DFT results

We ran HSE06 on silver bismuth thallium selenide (Ag2BiTlSe4) in C2/m and found that its theoretical VBM–CBM gap is 0.0 eV.
We ran GGA-PBEsol on niobium cobalt germanide (NbCo4Ge5) in P4/mmm and found that its ρ_calc is 8.971 g/cm³, its average nearest-neighbour interatomic distance is 2.518 angstrom, its unit-cell edge length a is 2.909 angstrom, its unit cell dimension c is 15.13 angstrom and its average distance from the Ge site to its first coordination shell is 2.499 angstrom.